Q: What does DFT (r2SCAN) give for AgF2 (argentic fluoride) (#64)?
A: The E(VB) − E(VB−1) in the spin channel of the valence-band maximum is 0.57 eV.

Q: What does DFT (r2SCAN) give for Co3Se4 (tricobalt tetraselenide) (#12)?
A: The logarithmic derivative of the magnetic moment with respect to volume is 0.74 and the modulus of hydrostatic compression is 78.0 GPa.

Task: estimate the DFT (r2SCAN) result for ruthenium-99 Mössbauer spectra of SrRu2Si2 (#139).
Answer: Ru isomer shift δ (vs. Ru metal) -0.33 mm/s, Ru quadrupole coupling constant 0.71 mm/s, electric field gradient (EFG) Vzz at ruthenium nuclei 9.11 ×10²¹ V/m² and Ru quadrupolar asymmetry parameter ηQ 0.00

Q: What does r2SCAN+rVV10 give for KLa2AgS4 (Cmcm)?
A: The formation energy per atom is -1.9 eV/atom.